{"formula": "La₄YMg₃", "sg": "#123", "xc": "r²SCAN", "remark": "metallic, and in good metals electrons carry most of the heat", "bulk-to-shear modulus ratio": 1.62, "longitudinal sound velocity [km/s]": 3.66, "vt [km/s]": 2.13, "Debye sound velocity vD [km/s]": 2.36, "Debye temperature θD [K]": 220, "minimum lattice thermal conductivity κ_min [W/(m·K)]": 0.43}
{"formula": "MoRh₂Al₈", "sg": "#71", "xc": "r²SCAN", "ρλ product along the least favorable axis [×10⁻¹⁶ Ω m²]": 118, "current spin polarisation P [%]": 23}
{"formula": "Y₆NiPd", "sg": "#26", "xc": "r²SCAN", "magnitude of the Pd quadrupole coupling constant [MHz]": 235, "highest ν_NQR(Pd) [MHz]": 68.7}
{"formula": "Mg₆HgPb₂", "sg": "#189", "xc": "r²SCAN", "L*": 88, "a* coordinate in CIELAB color space": -1, "CIELAB yellow-blue coordinate b*": 2, "metric chroma C*ab": 2}
{"formula": "Sr₂Pt₂Zn", "sg": "#71", "xc": "r²SCAN", "stiffness coefficient c11 [GPa]": 126, "stiffness coefficient c12 [GPa]": 64.0, "stiffness coefficient c13 [GPa]": 44.7, "stiffness coefficient c22 [GPa]": 132, "stiffness coefficient c23 [GPa]": 40.1, "stiffness coefficient c33 [GPa]": 105}
{"formula": "ScMg₅Ag₄", "sg": "#123", "xc": "r²SCAN", "imaginary part of the dielectric constant due to interband transitions at 3 eV": 6.3, "imaginary part of the dielectric constant due to interband transitions at 5 eV": 3.7}
{"formula": "CaBi2F11", "sg": "Ibam", "xc": "HSE", "calculated band gap [eV]": 0.00}
{"formula": "carlfriesite (CaTe₃O₈)", "xc": "HSE", "calculated band gap [eV]": 3.70}
{"formula": "C₁₄H₁₆CuN₂O₆", "sg": "#14", "xc": "r²SCAN+rVV10 shifted to the HSE06 gap", "photon energy at which the direct absorption coefficient reaches 1 μm⁻¹ [eV]": 5.25, "calculated E_onset − Eg [eV]": 1.07, "photon energy at which the direct absorption coefficient reaches 10 μm⁻¹ [eV]": 5.84, "absorption coefficient at 589 nm from direct transitions [per μm]": 0.00, "photovoltaic efficiency limit of a 0.5 μm film from direct optical transitions [%]": 0.0}
{"formula": "Cu₂InTe₃", "sg": "#9", "xc": "r²SCAN+rVV10", "occupied Te 5s band center relative to the Fermi level [eV]": -11.38, "Te 5p electron count per atom (filled states)": 4.5, "occupied Te 5p band center relative to the Fermi level [eV]": -2.92}
{"formula": "WMnRu₂", "sg": "#225", "xc": "r²SCAN", "L*": 83, "a* coordinate in CIELAB color space": 0.00, "CIELAB yellow-blue coordinate b*": -3, "metric chroma C*ab": 3}
{"formula": "antiperovskite Fe3SnN", "sg": "Pm-3m", "xc": "r²SCAN", "Fe 3d electron count per atom (filled states)": 6.7, "occupied Fe 3d band center relative to the Fermi level [eV]": -2.56, "Sn 5s electron count per atom (filled states)": 1.5, "occupied Sn 5s band center relative to the Fermi level [eV]": -8.68, "Sn 5p electron count per atom (filled states)": 3.0, "occupied Sn 5p band center relative to the Fermi level [eV]": -4.31}
{"formula": "MgPd₃Au₁₂", "sg": "#123", "xc": "r²SCAN", "density of electronic states at εF [per eV per atom]": 0.32}
{"formula": "YPd₅Ga₂", "sg": "#139", "xc": "r²SCAN", "mean atoms-in-molecules (AIM) charge on Y [e]": 1.76, "mean atoms-in-molecules (AIM) charge on Pd [e]": -0.60, "mean atoms-in-molecules (AIM) charge on Ga [e]": 0.63}
{"formula": "Ta₂Ru₃Si₂", "sg": "#160", "xc": "r²SCAN", "Ta 5d electron count per atom (filled states)": 3.8, "barycentre of the filled part of the Ta 5d band referenced to the valence band edge Ev [eV]": -3.02, "Ru 4d electron count per atom (filled states)": 7.4, "barycentre of the filled part of the Ru 4d band referenced to the valence band edge Ev [eV]": -2.96, "Si 3p electron count per atom (filled states)": 2.8, "barycentre of the filled part of the Si 3p band referenced to the valence band edge Ev [eV]": -3.89}
{"formula": "C₁₈H₂₈N₂O₂", "sg": "#2", "xc": "r²SCAN+rVV10", "effective mass of electrons [m_0]": 2.80}